Computed values

Calculations on P at the Σ7 (0001) twist GB in hcp Ru (one solute atom per 1.33 nm²) with r²SCAN (remark: not checked against measurements) yield a segregation energy to the free surface, referenced to a substitutional solute in bulk Ru, without solute migration to another surface site after cleavage (negative favours segregation) of -1.88 eV.